ordered Ge₀.₇₅Si₀.₂₅ (space group I4̄2d), (110)-oriented surface, 11.9 Å film, hydrogen-capped by HSE06 → slab thickness between the outermost non-H nuclei 9.917 Å, minimum interatomic distance excluding H atoms 2.386 Å
TiSn3NbS10 (space group P3m1), neutral S-on-Sn antisite (site 1 of 3), 45-atom cell, from the pure elements by HSE06+D3(BJ) (remark: doubtful: it includes the strain energy of another functional's geometry) → formation energy E_f 3.40 eV
ilmenite-type sodium manganese trichloride, (101̄1)-oriented surface, 5.4 Å film by HSE12s → computed E_gap 5.19 eV
SnSi3Ge4C8 (space group Fmm2) by HSE06 → computed E_gap 2.37 eV
TiSn₃S₆Se₂ (space group P3m1), neutral missing tin atom (site 3 of 3), 36-atom cell, from the pure elements by rVV10 → formation energy E_f 3.64 eV
ordered Hg₀.₆Zn₀.₄Se₀.₄Te₀.₆ (space group Cm), (010)-oriented surface, 8.7 Å film by PBEsol → IP 5.11 eV
LiAlO2 (space group I41/amd), Cd substituting for Al, 1 in 10 by r²SCAN → total spin moment ms of the cell 1 μ_B, largest single-site spin moment (m_max) 0.223 μ_B
Ba₂CaMgPt₄Ga₄ (space group C2/m) by MACE-MPA-0 (machine-learned potential) → ΔEf -0.80 eV per atom
Ru₂CoAl₃ (space group P4/mmm), neutral missing ruthenium atom, 24-atom cell by LDA → density of states N(E) averaged over approximately EF ± 0.4 eV 0.625 states/eV per atom
MoReS3Se (space group Cm), neutral Mo-on-Re antisite (next to 6 S), 24-atom cell, from the pure elements by rVV10 → formation energy E_f -1.73 eV
YPt₄GaAl₂ (space group R3̄m), neutral missing yttrium atom, 32-atom cell, from the pure elements by PBEsol → formation energy E_f 5.44 eV
Y2Sb (space group Pnma), (010) surface, 8.6 Å film by SevenNet-l3i5 (machine-learned potential) → surface energy γ 0.71 J/m²
post-perovskite magnesium metagermanate, cobalt replacing germanium, 1 in 6 by HSE06 → lattice parameter a 2.800 Å, unit cell dimension b 9.313 Å, length of lattice vector c 6.899 Å, mean dopant–neighbour distance over the 6 closest atoms 1.875 Å, volume change per atom -0.795 %
cesium tetrabromogallate (space group Pnma), neutral missing bromine atom (site 1 of 3), 24-atom cell by LDA → total spin moment ms of the cell 1 μ_B, largest single-site spin moment (m_max) 0.613 μ_B
W₃ReS₂Se₆ (space group Pm) by r2SCAN+rVV10 → lattice parameter a 5.662 Å, unit cell dimension b 3.237 Å, length of lattice vector c 13.04 Å
Au₄LiPd₂ (space group Immm) by r²SCAN → bulk modulus 137 GPa
ordered AgIn₀.₅Ga₀.₅Te₂ (space group I4̄2m), (100)-oriented surface, 6.3 Å film by r2SCAN+D3(BJ)-ATM → conduction band minimum below the vacuum level 3.84 eV
Ag₂Sn, thin (100)-oriented layer, about 7 Å thick, with Zr for the outermost Sn by LDA → E_vac − EF 4.01 eV
Ba₂TiSnO₆ (space group Fm3̄m) by HISS → computed max. energy gap near EF 5.307 eV, computed HOMO-LUMO gap 5.307 eV
TaNbMoP₃ (space group P3m1), tellurium replacing phosphorus (next to 3 Nb and 3 Ta), 1 in 12 by PET-OMAD-S (machine-learned potential) → substitution energy E_sub 2.60 eV
InAl5As6 (space group R3), neutral As vacancy (site 1 of 4), 24-atom cell, from the pure elements by MACE-MPA-0 (machine-learned potential) → formation energy E_f 3.80 eV
Hf₃CuC (space group Cmcm), (110)-oriented surface, 6.3 Å film by r²SCAN → nearest-neighbor distance averaged over all atoms 2.263 Å, slab thickness between the outermost nuclei 5.222 Å, closest atom–atom distance 2.074 Å
Hf₃Ir₂Au₃ (space group P6̄2m), neutral hafnium on the iridium site, 24-atom cell, from the pure elements by r2SCAN+D3(BJ) (remark: doubtful) → formation energy E_f 3.64 eV
Ba₂Au₃AgGa₄ (space group C222) by HSE06 → density of states N(E) averaged over approximately EF ± 0.4 eV 0.460 states/eV per atom